Simulation summary

orthorhombic GeNi$_{2}$Si in Pmc2$_{1}$ / DFT (PBEsol) / lattice constant a: 3.425 Å / lattice constant b: 5.626 Å / lattice constant c: 5.178 Å / density: 7.262 g/cm³ / mean distance to the nearest neighbour: 2.292 Å / shortest distance between two atoms: 2.268 Å
trigonal AlCo$_{2}$Pb$_{2}$ in P$\bar{3}$m1 / EAM (force field) / elastic constant C44: 19.14 GPa
cubic Ge$_{3}$N$_{4}$ in I$\bar{4}$3d, substitutional sulfur on the nitrogen site (S$_{N}$), 1 out of 16 / DFT (PBEsol) / lattice constant a: 6.927 Å / mean distance from the doped site to its 3 nearest neighbours: 2.246 Å / change in volume per atom: 5.342 %
hexagonal AsPSe$_{3}$Y$_{4}$ in P$\bar{6}$m2 / PET-MAD-S 1.6 (machine-learned potential) / formation energy: -1.7 eV/atom
Bi1 Ge1 Sb1 Te4 in R3m, rhombohedral, 2D sheet, 1 layer / optB88-vdW (remark: doubtful) / ionization energy: 4.8 eV
SrCu2Sb2 in P4/nmm, Cd substituting for Sb (5-fold site), 12.5% Cd / DFT (r2SCAN) / lattice constant a: 4.631 Å / lattice constant c: 10.51 Å / mean distance from the doped site to its 5 nearest neighbours: 2.746 Å / change in volume per atom: 0.309 %
B2 RhAl in Pm-3m, (110) surface, 6.4 Å film / DFT (PBE) / surface energy: 1.8 J/m2
Pb2ZrTiO6 in Pmm2 / DFT (PBE) / volume: 14 Å³/atom
InScZnO4 in R3m, Ge substituting for In, 1 in 4 / DFT (PBEsol) (remark: doubtful) / substitution energy: 1.5 eV
trigonal Ga$_{2}$SSe in P3m1, two-dimensional structure, N = 2 layers / optB88-vdW / electron affinity: 3.9 eV
NbAsP, (100) film, about 8 Å thick (on the ordered crystal's own axes), with Si for the outermost As / DFT (PBEsol) / mean distance to the nearest neighbour: 2.394 Å / height between the outermost atoms: 6.387 Å / distance from a replaced site to the nearest atom of the rest of the film: 2.574 Å
chalcopyrite CuGaSe2 in I-42d, (110) surface, 8.0 Å film / hybrid DFT (HSE06) / electron affinity: 3.8 eV; vs experimental value: CuGaSe2 (I-42d): electron affinity = 4 eV